crystal	case	theory	remark	quadrupole coupling C_Q of ¹⁷O [MHz]	field-gradient asymmetry η
a-InGaZnO₄ obtained at a quenching rate of 3 K ps⁻¹	O atom (bonded to 1 In, 1 Ga and 2 Zn; 3.15 Å from the defect) at an O vacancy holding one H (charge -1; as H on metal; the missing O was bonded to 1 In, 1 Ga and 2 Zn; nearest metals Zn at 1.6 Å, Zn at 1.9 Å, Ga at 2.2 Å, In at 2.6 Å and Ga at 3.0 Å)	DFT (r2SCAN)	such values missed their lab check; a learned potential made the glass; metals trap two of the electrons, and in HSE06 such forms are almost never as stable as charge +1	-1.70	0.86